{"compound": "V_N + 2H defect close to the Si3N4/Si(001) interface", "system": "in the amorphous Si3N4, 2.1 Å away from interface 1", "method": "hybrid DFT (HSE06)", "remark": "one site in one model; the defect moves or rebonds away from this site; includes a wider rearrangement of the stack; not checked against measurements", "binding energy (positive if bound) relative to 2 separate atoms of interstitial H 4.3 Å into the amorphous Si3N4 (Fermi level at mid-gap of Si) [eV]": 0.74, "binding energy (positive if bound) relative to 2 separate atoms of interstitial H 4.3 Å into the amorphous Si3N4 (Fermi level at the CBM of Si) [eV]": 2.99}